Calculated properties

formula; space group; case; functional; remark; smallest interatomic separation [Å]
AgCu3Au4Sn4; C2/m; -; r²SCAN; -; 2.656
monoclinic TaAs2 (tantalum diarsenide); C2/m, monoclinic; -; r²SCAN; -; 2.429
monoclinic Ni2Co; C2/c, monoclinic; -; r²SCAN; -; 2.440
monoclinic Ni5Pd2Pt2; C2/m, monoclinic; -; r²SCAN; -; 2.510
monoclinic SnZn2Au8; C2/m, monoclinic; -; GGA-PBEsol; -; 2.675
monoclinic Al8Mo2Nb; C2/m, monoclinic; -; r²SCAN; -; 2.580
monoclinic AlAu6Pd2; C2/m, monoclinic; -; r²SCAN; -; 2.507
monoclinic Mo7W5; C2/m, monoclinic; -; r²SCAN; -; 2.731
Sc3Ir2Ga4; C2/m; -; r²SCAN; -; 2.511
monoclinic Ga4In5Zn; C2/m, monoclinic; -; r²SCAN; -; 2.644
monoclinic AgKF5; C2/m, monoclinic; -; r²SCAN; -; 1.910
monoclinic Ti4C2O; C2/m, monoclinic; -; r²SCAN; -; 2.072
Hf3WC4; C2/m; -; r²SCAN; -; 2.220
monoclinic ZnBe2Se3; Cc, monoclinic; -; HSE; -; 2.216
monoclinic CuY6Se3S2; C2/m, monoclinic; -; r²SCAN; -; 2.737
monoclinic Pb4SSe2Te; C2/m, monoclinic; -; r²SCAN; -; 3.029
monoclinic Pt4Co3W2; C2/m, monoclinic; -; GGA-PBEsol; -; 2.504
monoclinic SnWF5; C2/c, monoclinic; (100) slab, film 8.4 angstroms in thickness; r²SCAN; doubtful: the cells may differ in a second way, such as a distortion that only some of them made, so their differences needn't come from the stated change; 1.887
monoclinic HfCu2S3; P21/m, monoclinic; -; HSE; -; 2.260
monoclinic PdZrSrTe3; P21/m, monoclinic; -; r²SCAN; -; 2.665
monoclinic BiFePb2O6; C2/m, monoclinic; -; r²SCAN; not the ground state; 1.851
monoclinic Y5LaAs6; C2/m, monoclinic; -; r²SCAN; -; 2.887
monoclinic Ga3P2As; Cc, monoclinic; -; HSE; -; 2.364
monoclinic Ag6Au2Mn; C2/m, monoclinic; -; r²SCAN; -; 2.803
monoclinic Al2Ga2AsSb3; Cm, monoclinic; -; HSE; -; 2.474
monoclinic VRb2Se5; C2, monoclinic; -; r²SCAN; not the ground state; 2.258
monoclinic Sn3Pt7; C2/m, monoclinic; -; r²SCAN; -; 2.704
monoclinic Sc6Se2S3; C2/m, monoclinic; -; r²SCAN; -; 2.540
monoclinic In5Ag4; C2/m, monoclinic; -; GGA-PBEsol; -; 2.813
monoclinic Zn4CdSe2Te3; Cm, monoclinic; -; HSE; -; 2.476
monoclinic Sn3AuSb; P21/c, monoclinic; -; GGA-PBEsol; -; 2.732
monoclinic Al2Zn4Sc3; C2/m, monoclinic; -; r²SCAN; -; 2.498